Formula  Case  Theory  Remark  net per-cycle Ru growth at 100 °C [atoms/nm²]
thermal ALD of Ru on Ru(0001) from RuH2(PF3)4, then O2, then H2  doses: 10 Pa for 2 s then 100 Pa for 10 s then 100 Pa for 10 s, with 5 s purges  a mean-field microkinetic model on r2SCAN+rVV10//rev-vdW-DF2 (worse than guessing on published processes)  this model missed its lab check; unlimited, CVD-like growth from an endless supply of gas, with solid RuO2 favoured  0.38